DFT results

- CaMgAu2Ga2 (P-3m1): r²SCAN bulk modulus 73 GPa
- Ag5 F12 Mg3 (P$\bar{6}$2m, #189): r²SCAN states at the Fermi level 0.42 per eV per atom
- Au4 Sr3 Zn4 (Immm, #71): r²SCAN states at the Fermi level per eV per atom of its element (Sr 4d) 0.61, states at the Fermi level per eV per atom of its element (Au 5d) 0.054, states at the Fermi level per eV per atom of its element (Zn 3d) 0.006
- In1 Nb3 (P4/mmm, #123): r²SCAN plasma frequency 3.86 eV, rms Fermi velocity 4.56 ×10⁵ m/s, resistivity times mean free path 15.9 ×10⁻¹⁶ Ω m², lowest plasma frequency 3.00 eV, highest plasma frequency 4.23 eV, resistivity times mean free path along best axis 13.7 ×10⁻¹⁶ Ω m²